Sb_4 cluster on monolayer MoS2, minimum-energy configuration found, non-reacted with the surface by HSE06+D3(BJ)//r²SCAN+rVV10 (remark: the same calculation in r2SCAN+rVV10 missed its lab check) => average adatom–adatom binding energy per atom of the cluster, isolated-adatom reference (positive = attractive) 2.08 eV, E_bind per atom, free-atom reference (positive = stable) 2.57 eV, energy to split into supported clusters of 2 and 2 atoms 3.27 eV
a 3-atom Pd cluster on bare GaN(10-10), lowest form found, unreacted with the surface by rev-vdW-DF2 (remark: the same calculation in r2SCAN+rVV10 missed its lab check) => average adatom–adatom binding energy per atom of the cluster, isolated-adatom reference (positive = attractive) 0.24 eV, E_(N−1) + E_1 − E_N (adsorbed clusters and isolated adatom) 0.38 eV, E/atom above the bulk metal 1.07 eV, E_bind per atom, free-atom reference (positive = stable) 2.95 eV